a-InGaZnO4 (low density, 4.75 g/cc), Zn atom (neighbours O at 1.94, 1.95, 1.95 and 2.01 Å; nearest metal In at 2.95 Å), no defects, quench #7 / r2SCAN ΔSCF (remark: not checked against measurements; a learned potential made the glass) / Zn 2p chemical shift in binding energy, referenced to the average of all Zn sites in the defect-free film: -0.49 eV